{"formula": "the reaction HCOOH* → COOH* + H* on Mo(321) precovered with 5.4 I per nm²", "case": "1.11 nm² cell", "xc": "rev-vdW-DF2", "remark": "this method missed its lab check on clean surfaces' barriers; the layer rearranges into a higher form than its reference, and a lower one may exist; no saddle, as the path falls straight to the products", "energy of the proposed path's top above the adsorbed reactant [eV]": 0.23, "energy of the proposed path's top above the separately adsorbed products [eV]": 0.83}
{"formula": "AlHF₂* dissociation to AlHF* + F* at the (111) surface of iridium", "xc": "r2SCAN+rVV10//rev-vdW-DF2", "remark": "the same calculation in rev-vdW-DF2 missed its lab check; a bond is so stretched that an adsorbate may be little more than its pieces; no saddle was found on the path; the top lies below the separated reactants or products", "energy of the proposed path's top above the adsorbed reactant [eV]": 1.11}
{"formula": "reaction Mo((CH3)3CN)2(N(CH3)2)2* → Mo((CH3)3CN)2(N(CH3)2)* + N(CH3)2* on Si-terminated tetragonal MoSi2(112) precovered with 19.4 Mo per nm²", "case": "surface cell area 1.65 nm²", "xc": "optB88-vdW//rev-vdW-DF2", "remark": "the same calculation in rev-vdW-DF2 missed its lab check on clean surfaces' barriers; an adsorbed state may be short-lived; no saddle, as the path falls straight to the products; the top lies below the separated reactants or products", "energy of the proposed path's top above the adsorbed reactant [eV]": -0.03}
{"formula": "the reaction Ni(CH3N(CH2)CH2CH2N(CH3)CH3)* → Ni* + CH3N(CH2)CH2CH2N(CH3)CH3* on Al-terminated NiAl(100)", "xc": "optB88-vdW//rev-vdW-DF2", "remark": "the same calculation in rev-vdW-DF2 missed its lab check; the barrier may be far too high, as the top wasn't joined to the reactant; no saddle, as the path falls straight to the products", "energy of the proposed path's top above the adsorbed reactant [eV]": 0.68}
{"formula": "dissociation of adsorbed MoO₂I into MoO₂* and I* on Si-terminated Mo₅Si₃(110)", "xc": "optB88-vdW//rev-vdW-DF2", "remark": "the same calculation in rev-vdW-DF2 missed its lab check; an earlier saddle may be higher; no saddle, and the path may rise further", "energy of the proposed path's top above the adsorbed reactant [eV]": 0.28}